First-principles data

Within self-consistent phonons (a learned potential corrected by r2SCAN, on DFT's structure as the potential relaxed it when warm), A15 Nb3Al (temperature: 77) is found to have a lowest static frequency in the superlattice at 77 K by SCPH in a potential corrected to r2SCAN of -7 cm⁻¹, a static frequency of the softest mode that doubles the cell at 77 K by SCPH in a potential corrected to r2SCAN of 62 cm⁻¹, a static frequency of the lowest optical mode at Γ at 77 K by SCPH in a potential corrected to r2SCAN of -7 cm⁻¹, an anharmonicity σ, with zero-point motion, at 77 K by SCPH in a potential corrected to r2SCAN of 0.30, a volume at 77 K by SCPH in a potential corrected to r2SCAN of 17.50 Å³ per atom and a vibrational free energy at 77 K by SCPH in a potential corrected to r2SCAN of 27.5 meV per atom.